Rh4Si5 (rhodium silicide) in P2_1/m, isolated As solute atom
functional: r2SCAN
remark: it replaces Si; with a chemical potential of -0.1 eV for the replaced atom
solution energy referenced to the solute's elemental chemical potential: 0.43 eV

Heusler FeCo2Ge, isolated Ag solute atom
functional: r2SCAN
remark: it replaces Fe; with a chemical potential of -0.61 eV for the replaced atom
solution energy referenced to the solute's elemental chemical potential: 1.33 eV

hexagonal Pd2Ge in P-62m, isolated Rh solute atom
functional: r2SCAN
remark: it replaces Pd; with a chemical potential of -0.73 eV for the replaced atom
solution energy referenced to the solute's elemental chemical potential: -0.69 eV

YCuAl in P-62m, dilute Rh solute
functional: r2SCAN
remark: it replaces Cu; with a chemical potential of -0.52 eV for the replaced atom
solution energy referenced to the solute's elemental chemical potential: -1.88 eV

Zr3AlC2 MAX phase in P63/mmc, dilute Si solute
functional: r2SCAN
remark: it replaces Al; with a chemical potential of -0.73 eV for the replaced atom
solution energy referenced to the solute's elemental chemical potential: -1.10 eV

hexagonal Laves phase Fe2Ti, isolated Mn solute atom
functional: r2SCAN
remark: it replaces Ti; with a chemical potential of -0.63 eV for the replaced atom
solution energy referenced to the solute's elemental chemical potential: -0.27 eV

TaGe2 (tantalum germanide) in P6_222, isolated Zn solute atom
functional: r2SCAN
remark: it replaces Ge; with a chemical potential of 0.0 eV for the replaced atom
solution energy referenced to the solute's elemental chemical potential: -0.08 eV

Co2Si in Pnma, dilute Sn solute
functional: r2SCAN
remark: it replaces Si; with a chemical potential of -0.96 eV for the replaced atom
solution energy referenced to the solute's elemental chemical potential: 1.60 eV

CoNi3Si4 (cobalt nickel silicide) in P2_1/m, isolated P solute atom
functional: r2SCAN
remark: it replaces Si; with a chemical potential of -0.31 eV for the replaced atom
solution energy referenced to the solute's elemental chemical potential: -0.48 eV

Zr5Si4 in P41212, dilute Nb solute
functional: r2SCAN
remark: it replaces Zr; with a chemical potential of -0.72 eV for the replaced atom
solution energy referenced to the solute's elemental chemical potential: -0.77 eV

Chevrel-phase Mo6BaS8, isolated Mn solute atom
functional: r2SCAN
remark: it replaces Ba; with a chemical potential of -4.17 eV for the replaced atom
solution energy referenced to the solute's elemental chemical potential: -0.01 eV

FeNi8 in I4/mmm, dilute P solute
functional: r2SCAN
remark: it replaces Fe; with a chemical potential of -0.54 eV for the replaced atom
solution energy referenced to the solute's elemental chemical potential: -0.88 eV